{"formula": "amorphous Si₂N₂O (1.7 NH₂/nm², 3.4 OH/nm², 3.4 NH/nm²)", "case": "reaction C3H9OSi* + H* → C3H10OSi at a full inhibitor layer of (dimethylamino)trimethylsilane (bound by SiMe3(NMe2) + H* → SiC3H9* + C2H7N; 2.5 per nm²), lateral cell area: 1.18 nm²", "xc": "optB88-vdW//r2SCAN+rVV10", "remark": "r2SCAN+rVV10 missed its lab check on layers' densities and losses; its edge-sharing tetrahedra may be unusually reactive; one patch of a glass that a learned potential made; the slab has a lower form", "reaction energy including product desorption [eV]": 3.94}
{"formula": "*CH₃CH(CH₃)CH₃ → *CH₃CH(CH₂)CH₃ + *H on Al₃Ti(110) (Al-terminated)", "xc": "rev-vdW-DF2", "remark": "not checked against measurements", "energy of reaction with all species adsorbed separately [eV]": 0.57}
{"formula": "Ir(CH₂CHCHCH₂)(ads) → Ir(ads) + CH₂CHCHCH₂(ads) on Ir(111)", "xc": "optB88-vdW//rev-vdW-DF2", "remark": "this method puts whole depositions too far uphill", "energy of reaction with all species adsorbed separately [eV]": 0.46}
{"formula": "scission of surface-bound Ti(NH₂)I₃ into surface-bound TiI₃ and NH₂ on the N/Ti termination of TiN(100)", "xc": "RPBE//rev-vdW-DF2", "remark": "this method puts whole depositions too far uphill", "energy of reaction with all species adsorbed separately [eV]": 1.24}
{"formula": "bare Ge(111), with adatoms and rest atoms (2×2)", "case": "etch step NF3(g) → F (on 1 Ge) + NF2 (near the surface, with no covalent bond to it) (NF3 breaking its N-F bond), lateral cell area of 1.66 nm²", "xc": "r2SCAN+rVV10", "remark": "not checked against measurements; the path was followed in a higher electronic state", "E(product) − E(separated reactants) [eV]": -2.04}
{"formula": "glassy Hf₂Si₂O₅N₂", "case": "reaction Si-O + H2O → Si-OH + H-O of one molecule with one Si-O bond, cleaving one typical 1.7 Å bond, attacked Si center with 3 O and 1 N ligands, leaving O linked to 2 Si and 1 Hf, angles to the bond at the leaving atom 121° and 127°", "xc": "r2SCAN on r2SCAN+rVV10 geometries", "remark": "the same calculation in r2SCAN+rVV10 missed its lab check on reaction energies; a learned potential made the glass; other bonds change too; the search is unsure in glasses with a metal", "energy of reaction from the separated gas molecule and glass, negative when energetically favored [eV]": 0.83}
{"formula": "the reaction CH2CHCHCH2O* + O* → CH2CHCCH2O* + OH* on Ru(10-11)", "xc": "r2SCAN+rVV10//rev-vdW-DF2", "remark": "not checked against measurements", "energy of reaction with all species adsorbed separately [eV]": 0.09}
{"formula": "H-transfer step from adsorbed N(CH₃)₃ to the Rh(111) surface, N(CH₃)₃* → CH₃N(CH₂)CH₃* + H*", "xc": "r2SCAN+rVV10//rev-vdW-DF2", "remark": "not checked against measurements; the slab's lower magnetic state isn't used", "energy of reaction with all species adsorbed separately [eV]": -0.23}
{"formula": "the reaction SiHCl* → SiH* + Cl* on Mo(321)", "xc": "r2SCAN+rVV10//rev-vdW-DF2", "remark": "not checked against measurements", "energy of reaction with all species adsorbed separately [eV]": -1.32}
{"formula": "ScF₃(100) surface at its five-coordinated site", "case": "ligand transfer F* + AlCl(CH3)2 → CH3* + AlFCl(CH3), which hands CH3 to a top Sc atom (originally bonded to 5 F), lateral cell area of 1.62 nm²", "xc": "RPBE//r2SCAN+rVV10", "remark": "not checked against measurements; the product has a lower form", "E_rxn, isolated reactants to isolated products [eV]": 1.35, "desorption energy of the volatile product [eV]": 1.51}
{"formula": "α-cristobalite SiO2(101) with 4.9 single silanols per nm²", "case": "reaction O-SiH2(NEt2)* + H → O-SiH2* + HNEt2 (ligand's removal by a hydrogen atom; following O-H* + SiH2(NEt2)2 → O-SiH2(NEt2)* + HNEt2; the grafted Si is bonded to one O of the surface), 1.63 nm² cell", "xc": "HSE06-D3(BJ)//r2SCAN+rVV10", "remark": "not checked against measurements", "energy of reaction between isolated reactants and isolated products [eV]": 0.29}
{"formula": "the reaction MoCl* + H* → Mo* + HCl* on Si-terminated Mo3Si(110)", "xc": "optB88-vdW//rev-vdW-DF2", "remark": "this method puts whole depositions too far uphill", "energy of reaction with all species adsorbed separately [eV]": 1.77}
{"formula": "amorphous MoO₃ with 4.1 OH/nm² (model of the native oxide on Mo)", "case": "reaction O-H* + MoCl5 → O-MoCl4* + HCl at a full inhibitor layer of aniline (bound by aniline + OH* → C6H6N* + H2O; 2.7 per nm²), less one molecule per cell,, lateral cell area: 1.46 nm²", "xc": "rev-vdW-DF2//r2SCAN+rVV10", "remark": "not checked against measurements; one patch of a glass that a learned potential made", "reaction energy to the adsorbed products, relative to the separated reactants [eV]": -0.84}
{"formula": "surface reaction NH(ads) → H(ads) + N(ads) on Al/Sc-terminated Al₃Sc(111)", "xc": "RPBE//rev-vdW-DF2", "remark": "not checked against measurements", "energy of reaction with all species adsorbed separately [eV]": 0.51}
{"formula": "reaction RuCl(CO)₃* → RuCl(CO)₂* + CO* on Ru/Si-terminated CsCl-type RuSi(110)", "xc": "r2SCAN+rVV10//rev-vdW-DF2", "remark": "this method puts whole depositions too far uphill", "energy of reaction with all species adsorbed separately [eV]": -0.52}
{"formula": "the reaction CH3NCH* → CH3NC* + H* on Al-terminated RuAl(100)", "xc": "optB88-vdW//rev-vdW-DF2", "remark": "not checked against measurements", "energy of reaction with all species adsorbed separately [eV]": 0.70}